r2SCAN run on rhombohedral dysprosium oxide fluoride finished: strongest infrared line wavenumber = 221 cm^-1, intensity of the strongest IR band = 549 km/mol, total infrared intensity = 1521 km/mol, highest polar longitudinal optical phonon frequency = 584 cm^-1
r2SCAN run on MgHgS2 (space group R3m) finished: no = 2.448, nc = 2.340